First-principles data

We ran revTPSS on Sc4FeAl3 (P4/mmm) and found that its calculated E_g is 0.00 eV.
When CuPt6Fe (I4/mmm) is calculated with MACE-MPA-0 (machine-learned potential), the V/N is 14.9 Å^3/atom.
We ran PET-MAD-S 1.6 (machine-learned potential) on La2NSF (C2/m) and found that its B_0 is 56 GPa.
We ran LAK on MoSrSe4 (I4_1/amd) and found that its calculated E_g is 0.82 eV.
We ran DFT (PBEsol) on NbTl2Br6 (C2/m) and found that its V/N is 30.0 Å^3/atom.
We ran HSE06 hybrid DFT on GaIn2B2N5 (Cm) and found that its calculated E_g is 2.19 eV.
We ran PBEsol+DMFT on Au3CuNi8 (P-6m2) (at 6 GPa) and found that its maximum dynamically screened moment of a d shell in the paramagnetic state is 0.410 μB, its maximum equal-time d-shell moment is 1.030 μB and its quasiparticle mass renormalisation is 2.496.
When Cs2H2Te (C2/c) (biaxially strained by -1% in the (010) plane) is calculated with r2SCAN meta-GGA (remark: doubtful), the reciprocal of the direction-averaged inverse hole effective mass is 2.117 m_0.